Calculated properties

α-cristobalite SiO2(101) with 4.9 Q3 silanols (single Si-OH) per nm², reaction O-H* + SiMe3(NEt2) → O-SiMe2(NEt2)* + CH4 (first ligand exchange), surface supercell of 1.63 nm² by ωB97M-V//r²SCAN+rVV10 (remark: r2SCAN+rVV10 missed its lab check on barriers) → activation barrier (from the adsorbed state) 1.94 eV, transition-state energy (relative to the separated reactants) 0.98 eV, reverse barrier (from the adsorbed products) 3.10 eV, overall barrier (largest rise from any state to a later one, desorption included) 1.94 eV